Calculated properties

Q: What does rev-vdW-DF2 give for the reaction CHC* → CH* + C* on Co(0001) (remark: not checked against measurements)?
A: The reaction energy with each species adsorbed separately is 0.49 eV.